Calculated properties

CaSiF₆ [#148] / HSE06 / strong-absorption edge at α = 10 × 10⁴ cm⁻¹: 10.99 eV / optical reflectance for 589 nm light: 1.703 % / index of refraction n for 589 nm light: 1.300 / extinction coefficient k at 589 nm: 0.000 / index of refraction n for 193 nm light: 1.337 / extinction coefficient k at 193 nm: 0.000
Co₂AlSn intermetallic [#123], P4/mmm order with 67% unlike pairs / PBEsol+DMFT / largest persistent d-electron local moment in the paramagnet: 0.344 μB / largest instantaneous d-electron local moment: 1.344 μB / quasi-particle mass in units of the bare band mass: 1.686
bismuth thallium fluoride BiTlF₆ [#148] / HSEsol / electron band mass: 0.65 m_0
HgBa₂Se₂F₂ [#115] / WC / formation energy: -2.32 eV per atom